First-principles data

a-InGaZnO4 cooled at a rate of 270 × 10¹² K/s, Zn atom (bonded to 4 O; 2.58 Å from the defect) at interstitial H (charge -1; as a hydroxyl; nearest metals Ga at 2.5 Å, Zn at 2.6 Å, Zn at 2.7 Å, In at 2.7 Å and Zn at 2.8 Å) / r²SCAN (remark: such values missed their lab check; a learned potential made the glass; it may ionize in a larger cell; metals trap two of the electrons, and in HSE06 such forms are almost never as stable as charge +1; includes a lasting rearrangement of the glass) / C_Q (e²qQ/h) of ⁶⁷Zn -22.5 MHz / quadrupolar asymmetry parameter ηQ 0.27